RuAcO₃ [Pnma], neutral O vacancy, O-rich chemical potentials | r²SCAN+U | formation energy E_f: 4.20 eV